DFT results

crystal  space group  system  theory  remark  result
AgNbS3  R3c  uniaxial strain ε = +1.2% along [1-100]  PBEsol  -  average transverse strain -0.542 %
ScIn4GaN6  C2/m  under biaxial strain of -2.4% in the (001) plane  MACE-MPA-0 (machine-learned potential)  -  volume 12.0 A^3/atom
GeSi3O8  C2  under biaxial strain of -1.5% in the (001) plane  SevenNet-0+D3(BJ) (machine-learned potential)  -  volume 13.6 A^3/atom
Al2GaP2As  Cm  -  AM05  doubtful  CBM effective mass 0.22 mₑ
MgZnSi2O6  R3  -  SevenNet-l3i5 (machine-learned potential)  -  ΔE_f -2.41 eV atom⁻¹
Ge2CO2  I-4m2  under biaxial strain of +1% in the (001) plane  LDA  -  E(ε) − E(0) 1.991 meV/atom; mean in-plane stress σ_∥ (positive = tensile) 2.839 GPa
Ti3Al5  Pmmm  +3% (001) biaxial strain, out-of-plane dimension fixed  r2SCAN  -  average nearest-neighbor distance 2.792 Å; smallest first-neighbour distance of titanium 2.765 Å; longest Ti–neighbour distance in the first coordination sphere 2.975 Å
YAlO3 (yttrium orthoaluminate)  R-3  under biaxial strain of +1.5% in the (0001) plane  PBEsol  -  E(ε) − E(0) 5.603 meV/atom; mean in-plane stress σ_∥ (positive = tensile) 5.524 GPa
Zr3Si3P8  P-6  at 5 GPa  PBEsol  -  N(E) within ~0.4 eV of E_F 0.378 states/eV per atom
Nb4CrN5  C2/m  -  PBE  -  N(E) within ~0.2 eV of E_F 0.498 states/eV per atom; near-E_F spin polarization 6.67 %; maximum atom-resolved spin moment 2.038 μB
Mg5CuO6  C2/m  -  PBE  -  maximum atom-resolved spin moment 0.595 μB
Ge2Si  I-4m2  under biaxial strain of -2% in the (110) plane  GLLB-SC  -  reciprocal of the direction-averaged inverse hole effective mass 0.137 mₑ